First-principles data

Si(111)-Br surface, reaction H2(g) + Br* → H* + HBr(g) (exchange with a surface group; the two bonds swap partners) at a surface Si atom, 1.15 nm² surface cell by HSE06-D3(BJ)//r2SCAN+rVV10 with a CCSD(T) cluster correction (remark: not checked against measurements; a higher saddle may lie on the way) → activation barrier (from the adsorbed state) 1.70 eV, transition-state energy (relative to the separated reactants) 2.51 eV, reverse barrier (from the adsorbed products) 2.03 eV, overall barrier (largest rise from any state to a later one, desorption included) 2.51 eV
α-cristobalite SiO2(101) with 2.4 OSiMe3 and 2.4 OH per nm², etch step (*O)Si(CH3)3 + HF(g) → *OH + SiF(CH3)3(g) (HF breaking the last Si-O back bond), 1.63 nm² cell by rev-vdW-DF2//r2SCAN+rVV10 (remark: r2SCAN+rVV10 missed its lab check on barriers) → activation barrier (from the adsorbed state) 1.27 eV, transition-state energy (relative to the separated reactants) 0.73 eV, reverse barrier (from the adsorbed products) 1.71 eV
Si(001)-(2×1):H, reaction SiH4(g) + H* → SiH3* + H2(g) (exchange with a surface group; the two bonds swap partners) at a surface Ge atom next to Ge, 2.36 nm² surface cell by ωB97M-V//r2SCAN+rVV10 (remark: not checked against measurements) → activation barrier (from the adsorbed state) 2.72 eV, transition-state energy (relative to the separated reactants) 2.46 eV, reverse barrier (from the adsorbed products) 2.73 eV, overall barrier (largest rise from any state to a later one, desorption included) 2.72 eV
a-Si₃N₄ surface bearing 4.3 NH₂ groups and 4.3 NH groups per nm², reaction N-H* + Ti(NMe2)4 → N-Ti(NMe2)3* + HNMe2 (Ti(NMe2)4 = tetrakis(dimethylamido)titanium), 1.16 nm² supercell by r2SCAN+rVV10 (remark: this method missed its lab check on barriers; its edge-sharing tetrahedra may be unusually reactive; one patch of a glass that a learned potential made; the slab has a lower form) → activation barrier (from the adsorbed state) 0.51 eV, transition-state energy (relative to the separated reactants) -0.40 eV